First-principles data

Calculations on the etch step (*Ge)2(*GeH)Si(OH) + HF(g) + H2O(g) → (*Ge)(*GeH)SiF(OH) + *GeH + H2O(g) (HF breaking the Si-Ge back bond, with H2O as the proton's relay) on (100)-oriented Si0.5Ge0.5 with every surface dimer passivated as Si–OH and Ge–H, on alternate sides of the dimer row (at the silicon atom that originally has one 1.66 Å Si-O bond and 2.39, 2.39 and 2.46 Å Si-Ge bonds, losing the 2.39 Å bond, 1.22 nm² per cell) with r²SCAN+rVV10 (remark: one random arrangement of the alloy) yield a length of the newly formed Si–F bond in the product of 1.60 angstrom and a length of the newly formed Ge–H bond in the product of 1.53 angstrom.
With r²SCAN+rVV10, we obtain for the etch step (*N)2(*NH)Si(OH) + HF(g) → (*N)2(*NH)SiF + H2O(g) (HF replacing OH) on OH/NH-terminated β-Si3N4(0001) (6.0 OH/nm², 6.0 NH/nm²) (1.50 nm² slab model) (remark: the surface is metastable, as it has a lower form) a length of the newly formed Si–F bond in the product of 1.60 angstrom.
Calculations on the etch step (*Si)(*SiH)2Si• + IF5(g) → (*Si)(*SiH)2SiF + IF4(g) (the dangling bond taking F from IF5) on H-terminated Si(110) (one H per surface Si atom) (1.25 nm² slab model) with r²SCAN+rVV10 yield a length of the newly formed Si–F bond in the product of 1.62 angstrom.